{"compound": "S substituting for Si at the TiN(001)/Si(001) interface", "system": "0.67×10¹⁴ per cm²", "method": "r2SCAN meta-GGA", "remark": "an idealized interface; this method failed its lab check", "interface segregation energy E_seg with respect to bulk Si [eV]": -2.99, "change in n-type Schottky barrier height (doped − undoped) [eV]": 0.02}